- the gas-phase dissociation TaF4(NiPr2) → TaF3(NiPr2) + F: PBE0-D3(BJ)//ωB97X-D3(BJ) (remark: not checked against measurements) dissociation energy at 0 K 5.86 eV